Computed values

With DFT-LDA, we obtain for Li6MgCl8 (space group Fm-3m, #225) (biaxial ε_∥ = -0.75%, (110) plane) a volume of 16.4 Å³ per atom.

Calculations on ordered Sn0.25Si0.75C (space group P-43m, #215) ((111) biaxial strain, ε_∥ = +1%, ε_⊥ = 0) with PBE0@PBE yield a theoretical smallest direct gap of 3.086 eV.

Calculations on ScGe2SbTe5 (space group P3m1) with rev-vdW-DF2 yield a volume of 29.2 Å³ per atom.

With GW (G0W0 from PBE), we obtain for ordered Sc0.5Al0.5N (space group P4/mmm, #123) (biaxial ε_∥ = -2%, (001) plane) a theoretical smallest direct gap of 1.641 eV.

Calculations on Fe5Ni (space group R-3m) (+1.6% biaxial strain in the (11-20) plane) with MEAM (force field) yield a volume of 13.7 Å³ per atom.

Calculations on MnCoPt3Fe3 (space group P-4m2, #115) with WC yield a net magnetic moment of 1.85 μB per atom.

With r2SCAN+D3(BJ), we obtain for ordered Hg0.5Zn0.5Se (space group P63mc, #186) an elastic constant C33 of 107.7 GPa, an elastic constant C44 of 17.26 GPa, a Poisson's ratio (Hill average) of 0.351, a longitudinal speed of sound in a polycrystal of 3.489 km/s, a transverse speed of sound in a polycrystal of 1.673 km/s and an elastic Debye temperature of 190.2 K.

In the lab, CdS (cubic, F-43m) shows a band gap of 2.5 eV (298 K). Calculations on CdS (space group P63mc, #186) with HSE06 hybrid DFT yield a theoretical smallest direct gap of 2.168 eV.

Calculations on GeZrO3 (space group Pm-3m, #221) (in the SnZrO3 lattice) with PBE0 yield a theoretical smallest direct gap of 3.511 eV.

With PBE+U, we obtain for Cd2MnNb2O8 (space group C2/c, #15) a largest spin moment on one atom of 4.620 μB.

Calculations on Ba2LaCu3O6 (space group P4/mmm, #123) with DFT (PBE) (remark: doubtful: it includes the strain energy of another functional's geometry) yield a formation energy of -1.94 eV per atom.

With DFT (PBE), we obtain for Li2CuN (space group P3m1, #156) (ε_[11-20] = +3%, uniaxial) a volume of 11.5 Å³ per atom.